Simulation summary

An interstitial hydrogen atom in h-boron nitride (at the measured lattice, charge -1, atom: B with 1 H at 1.21 Å and 3 N at 1.54 Å, 1.2 Å from the defect) was studied in DFT-r2SCAN, where its Bader charge of B (ground state) equals 2.14 e and its change in the Bader charge of B (from the perfect crystal) equals -0.08 e.
Within r²SCAN on r²SCAN+rVV10 geometries, a B atom (in B2H5; bonded to 3 H and B, and to Si of the surface) of the adsorbed product of the step Si-H* + B2H6 → Si-B2H5* + H2 on Si(100)-(2×1), with one H on each dimer atom (coverage 0.85 per nm²) (remark: the product may have lower forms; less sure, as electrons probably drifted into a level that the hole pulls down) is found to have a Bader charge of B (with the core hole, counting its charge) of -0.54 e and an adsorbate's gain of Bader electrons with the core hole (which overstates the charge transfer) of 0.58.
Boron on a silicon site at a coherent twin boundary (CTB) on (111) in cubic silicon carbide (SiC) [F-43m] (rotation twin, q = -1) was studied in DFT-r2SCAN, where its Bader charge of B (on the site nearest the fault plane) equals 1.73 e, its distance from B to its nearest atom (on the site nearest the fault plane) equals 1.768 Å, its Bader charge of B (far from the fault) equals 1.74 e and its distance from B to its nearest atom (far from the fault) equals 1.768 Å.